First-principles data

When aluminum containing trace magnesium at 245 °C is calculated with PBEsol barriers and modes in the five-frequency model, the solute diffusion coefficient as log₁₀ D (D in cm²/s) is -14.42.
We ran PBEsol barriers and modes in the five-frequency model on a dilute solid solution of lead in silver held at 500 °C and −1.5 GPa (remark: positive pressure is hydrostatic tension) and found that its solute diffusion coefficient as log₁₀ D (D in cm²/s) is -12.77.